According to r2SCAN+rVV10, Lu,Nb-codoped polar orthorhombic HfO2 (Pca2₁) with 12.5% Lu and 12.5% Nb on the cation sites (zero external stress, random alloy modelled by one Hf24Lu4Nb4O64 SQS) has a mean Bader charge on Lu atoms of 2.22 e, a mean Bader charge on Hf atoms of 2.73 e, a mean Bader charge on Nb atoms of 2.88 e and a mean Bader charge on O atoms of -1.34 e. According to r2SCAN+rVV10, P42/nmc-phase ZrO2 whose cation sites are 6.25% Lu and whose O sites are 1.56% vacant, the vacancies compensating the dopant (lattice-matched to the polar phase's (111) plane under -2% biaxial strain, own minimum-energy orientation, cation disorder from a single Zr30Lu2O63 SQS) has a mean Bader charge on Lu atoms of 2.24 e, a mean Bader charge on Zr atoms of 2.69 e and a mean Bader charge on O atoms of -1.35 e. At the r2SCAN+rVV10 level, Pca2₁ Hf0.5Zr0.5O2 with 6.25% Lu on cation sites, compensated by vacancies on 1.56% of O sites (zero external stress, random alloy modelled by one Hf15Zr15Lu2O63 SQS) shows a mean Bader charge on Lu atoms of 2.21 e, a mean Bader charge on Hf atoms of 2.73 e, a mean Bader charge on Zr atoms of 2.69 e and a mean Bader charge on O atoms of -1.36 e. According to r2SCAN+rVV10, Lu-Ta co-doped Pbcn HfO2 (12.5 cat.% Lu, 12.5 cat.% Ta) (zero external stress, random alloy modelled by one Hf24Lu4Ta4O64 SQS) has a mean Bader charge on Lu atoms of 2.23 e, a mean Bader charge on Hf atoms of 2.74 e, a mean Bader charge on Ta atoms of 3.05 e and a mean Bader charge on O atoms of -1.36 e.